{"compound": "Ta2Si", "space_group": "I4/mcm, No. 140", "system": "0.2 at.% excess Ta", "method": "r²SCAN + transition-state theory with r²SCAN vibrations", "remark": "this method missed its lab check on diffusion in compounds; a lower path may exist", "in-plane (basal) diffusion activation energy Q of Ta at 300 °C (net atomic transport, not tracer) [eV]": 5.72, "log10 D of Ta (D in cm²/s, net transport, not tracer) at 100 °C, perpendicular to the c axis": -77.6, "log10 D of Ta (D in cm²/s, net transport, not tracer) at 300 °C, perpendicular to the c axis": -50.5, "log10 D of Ta (D in cm²/s, net transport, not tracer) at 400 °C, perpendicular to the c axis": -43.1, "pre-exponential factor of the net-transport (non-tracer) diffusion coefficient of Ta in the basal plane [cm²/s]": 0.6, "activation volume for net-transport (non-tracer) diffusion of Ta in the basal plane [atomic volumes]": 1.10}
{"compound": "hcp Ru", "space_group": "P63/mmc", "system": "Pd on Ru's site", "method": "DFT (r2SCAN)", "remark": "the same calculation in PBEsol missed its lab check", "relaxation volume [Å3]": 1.1, "biaxial strain coefficient of the formation energy, (001) plane, tensile strain positive [meV/%]": -23, "strain derivative of the defect formation energy under uniaxial tension along [100] [meV/%]": -9}
{"compound": "oxygen interstitial defect in a-In-Zn-O, In/Zn = 1/1", "system": "charge -1, with O bonded to Zn at 2.03 Å, In at 2.24 Å, Zn at 2.31 Å, In at 2.41 Å", "method": "DFT (r2SCAN)", "remark": "a learned potential made the glass", "QTAIM charge of that O atom [e]": -0.93}
{"compound": "the reaction NH2NH* → NHNH* + H* on Cu(111)", "method": "harmonic transition-state theory on rev-vdW-DF2", "remark": "this method missed its lab check on barriers", "log10 of the forward rate coefficient in s⁻¹ at 200 °C": 0.0, "log10 of the forward rate coefficient in s⁻¹ at 300 °C": 2.4, "log10 of the forward rate coefficient in s⁻¹ at 400 °C": 4.2, "log10 of the reverse rate constant in s⁻¹ at 300 °C, per site at unit coverages": 6.7}
{"compound": "amorphous In-Ga-Zn oxide (In:Ga:Zn = 2:1:2)", "system": "In atom (bonded to 5 O at 2.08 to 2.16 Å), defect-free, quenched sample 2", "method": "LAK on r²SCAN geometries", "remark": "such values missed their lab check, which had only other elements; a learned potential made the glass", "quadrupole coupling constant C_Q of ¹¹⁵In [MHz]": 103}
{"compound": "TiSi2", "space_group": "Fddd, No. 70", "system": "interstitial In (In_i) diffusion, axes a < b < c", "method": "RPBE on r²SCAN geometries", "remark": "not checked against measurements", "E_m along [10-1] [eV]": 1.49, "migration energy for three-dimensional diffusion [eV]": 1.60, "E_sol of In at the highest saddle point (μ_In = E_bulk) [eV]": 5.43}
{"compound": "polar orthorhombic ZrO2 with both Si substitution (3.12% of cation sites) and uncompensated O-site vacancies (3.12% of O sites)", "system": "stress-free, one quasi-random Zr31SiO62 cell, uniform polarization reversal with oxygen crossing the cation planes, through Pbcm", "method": "DFT (r2SCAN)", "remark": "the same calculation in r2SCAN+rVV10 missed its lab check; real films switch at far lower fields", "intrinsic switching field from the maximum slope of the energy path, forward [MV/cm]": 15.5, "E_c (intrinsic, max. path slope, backward) [MV/cm]": 13.7}
{"compound": "gaseous GaMe2(GeH3)", "system": "name: (germyl)dimethylgallium", "method": "PBE0-D3(BJ)//ωB97X-D3(BJ)", "remark": "not checked against measurements", "vertical IP [eV]": 8.89, "IE_ad [eV]": 8.02, "adiabatic electron affinity [eV]": 0.47, "vertical detachment energy (VDE) of the anion [eV]": 1.24}
{"compound": "the reaction SiH* → H* + Si* on Mo/Si-terminated tetragonal MoSi2(110)", "method": "optB88-vdW//rev-vdW-DF2", "remark": "the same calculation in rev-vdW-DF2 missed its lab check", "E_a from the adsorbed reactant [eV]": 0.20}
{"compound": "gaseous Hf(MeCp)Me(OMe)", "system": "name: methoxo(methyl)(methylcyclopentadienyl)hafnium", "method": "binary-encounter-Bethe (BEB) theory on Hartree-Fock orbitals with an ωB97M-V threshold", "remark": "not checked against measurements; Hartree-Fock's electronic state may differ from DFT's", "total ionization cross section at an incident electron energy of 8 eV [Å²]": 0.601, "total ionization cross section at an incident electron energy of 10 eV [Å²]": 1.35, "total ionization cross section at an incident electron energy of 12 eV [Å²]": 2.70, "total ionization cross section at an incident electron energy of 15 eV [Å²]": 5.11, "total ionization cross section at an incident electron energy of 20 eV [Å²]": 10.3, "total ionization cross section at an incident electron energy of 30 eV [Å²]": 17.9}
{"compound": "one Al atom on free-standing monolayer 1H-MoS2 with O in place of one S of the upper face", "method": "r²SCAN+rVV10", "remark": "this method missed its lab check", "E_bind at the most favourable binding site, free-atom reference, positive when bound [eV]": 2.34, "transition-state energy for penetration relative to the free atom [eV]": 1.69, "most favorable site energy measured from bulk aluminum [eV]": 1.40, "saddle-point energy for Al permeation through the sheet, relative to bulk Al [eV]": 5.43, "energy at the global minimum site vs. adatom on the pristine sheet [eV]": -0.76, "energy relative to an adatom on the pristine sheet at the transition state for passing through [eV]": 3.27}
{"compound": "Ti interstitial within a freestanding 1T-PtSe2 monolayer", "method": "r²SCAN+rVV10", "remark": "such values missed their lab check", "E(2+/+) - E_VBM [eV]": -0.61, "E_CBM - E(2+/+) [eV]": 2.19, "position of the +2/+1 defect transition level relative to E_vac [eV]": -6.56, "E(+/0) - E_VBM [eV]": 0.31, "E_CBM - E(+/0) [eV]": 1.26, "position of the +1/0 defect transition level relative to E_vac [eV]": -5.64}
{"compound": "H dissociation step AlH(N(CH3)2)(ad) → Al(N(CH3)2)(ad) + H(ad) on the Al/Ir-terminated IrAl(110) slab", "method": "harmonic transition-state theory on rev-vdW-DF2", "remark": "this method missed its lab check on barriers", "log10 of the reverse rate constant in s⁻¹ at 300 °C, per site at unit coverages": 11.0}
{"compound": "periodic bulk crystal of SnO2", "space_group": "P42/mnm", "system": "etch reaction SnO2(s) + 4 CH3COOH(g) → Sn(CH3COO)4(g) + 2 H2O(g)", "method": "RPBE//r²SCAN+rVV10", "remark": "only r2SCAN+rVV10 has a lab check's verdict", "overall reaction energy per atom removed [eV]": -0.13}
{"compound": "gaseous TaF3Cl2", "system": "name: dichlorotrifluorotantalum", "method": "B2GP-PLYP-D3(BJ)//ωB97X-D3(BJ)", "remark": "not checked against measurements", "vertical IP [eV]": 12.66, "IE_ad [eV]": 10.96, "electron affinity (vertical) [eV]": 1.10, "adiabatic electron affinity [eV]": 1.86, "vertical detachment energy (VDE) of the anion [eV]": 2.47}
{"compound": "a free-standing (101) film of 8 cation layers cut from polar orthorhombic (Pca21) Hf0.5Zr0.5O2", "system": "polar axis c, Hf and Zr in alternate planes, with 1 × (O²⁻ added on the positive face and O²⁻ taken off on the negative face) per 37 Å² cell", "method": "r²SCAN+rVV10", "remark": "not checked against measurements; it may have no barrier to the lower form; only metastable; the k-mesh can miss a band edge", "ionization energy at the positive polar face [eV]": 6.75, "IP on the negative side of the polarization [eV]": 4.31, "EA of the positively polarized surface [eV]": 3.94, "χ (P⁻ surface) [eV]": 1.50, "calculated bandgap (counting any surface states) [eV]": 2.81}
{"compound": "amorphous In-Ga-Zn-O (In:Ga:Zn = 3:2:1)", "system": "Ga atom (bonded to 4 O and 1 H; to 5 O without the defect; 1.70 Å from the defect) at an O vacancy holding one H (charge -1; as H on metal; the missing O was bonded to 2 In and 2 Ga; nearest metals Ga at 2.0 Å, In at 2.1 Å, In at 2.2 Å, Ga at 2.2 Å and In at 3.5 Å)", "method": "HSE06 on r²SCAN geometries", "remark": "such values missed their lab check; a learned potential made the glass; metals trap two of the electrons, and in HSE06 such forms are almost never as stable as charge +1", "⁷¹Ga quadrupole coupling constant (C_Q) [MHz]": -9.9}
{"compound": "antipolar Pbca phase of ZrO2 with 6.25% Si substitution on the cation sublattice", "system": "clamped to the polar phase's (001) plane at +1% biaxial strain, in its own lowest orientation, one quasi-random Zr30Si2O64 cell", "method": "DFT (r2SCAN)", "remark": "not checked against measurements", "calculated bandgap (counting any defect levels) [eV]": 3.99}
{"compound": "2×1-reconstructed (100) face of silicon with each row consisting of identically oriented OH–Si–Si–H dimers", "system": "band of the antisymmetric C-H stretch of CH3 bonded to N (the higher in wavenumber of 2 such; 2 modes per cell) at the reacting site after the step O-H* + Hf(NEtMe)4 → O-Hf(NEtMe)3* + HNEtMe, 1.2 nm² cell", "method": "DFT-PBEsol", "remark": "the product may have lower forms", "average interatomic distance in the bonds that stretch [angstrom]": 1.106}
{"compound": "two-atom system of uncharged N and Lu in free space", "system": "lowest electronic state found", "method": "scalar-relativistic r²SCAN", "E(HOMO) at a distance of 0.2 Å [eV]": -5.38, "E(HOMO) at a distance of 0.25 Å [eV]": -5.54, "E(HOMO) at a distance of 0.3 Å [eV]": -5.60, "E(HOMO) at a distance of 0.35 Å [eV]": -4.43, "E(HOMO) at a distance of 0.4 Å [eV]": -3.36, "E(HOMO) at a distance of 0.45 Å [eV]": -2.67}
{"compound": "amorphous InGaZnO4", "system": "Zn atom (bonded to 4 O; 3.42 Å from the defect) at interstitial H (charge +1; as a hydroxyl; nearest metals In at 2.6 Å, In at 2.7 Å, Ga at 3.0 Å, Ga at 3.0 Å and Zn at 3.4 Å)", "method": "LAK on r²SCAN geometries", "remark": "such values missed their lab check; a learned potential made the glass", "⁶⁷Zn quadrupolar coupling constant C_Q [MHz]": 25.2}
{"compound": "amorphous In-Ga-Zn oxide (In:Ga:Zn = 2:2:1)", "system": "O atom (bonded to 1 In, 1 Ga and 1 Zn; 1.69 Å from the defect) at interstitial H (charge +1; as a hydroxyl; nearest metals Ga at 2.3 Å, Ga at 2.5 Å, Zn at 2.6 Å, In at 2.7 Å and Zn at 3.2 Å)", "method": "HSE06 on r²SCAN geometries", "remark": "such values missed their lab check; a learned potential made the glass", "¹⁷O quadrupolar coupling constant C_Q [MHz]": 4.39}
{"compound": "the gas-phase reaction RuCp(SiH3)(CO)2 → Ru(SiH3)(CO)2 + Cp", "method": "a collision-limit estimate on CCSD(T)//PBE0-D3(BJ)", "remark": "not checked against measurements", "maximum possible log10 k∞ at 200 °C, k∞ in s⁻¹": -31.7, "maximum possible log10 k∞ at 300 °C, k∞ in s⁻¹": -22.5, "maximum possible log10 k∞ at 400 °C, k∞ in s⁻¹": -16.0}
{"compound": "interstitial C atom in a stack of amorphous SiO2 between two Ru(0001) electrodes, with 1.1 excess O atoms per nm²", "system": "1.0 Å from the electrode's outer plane at interface 1, 10.5×10¹³ per cm²", "method": "DFT (r2SCAN)", "remark": "one site in one model; not checked against measurements", "formation energy at the electrode's Fermi level (against graphite) [eV]": -0.06}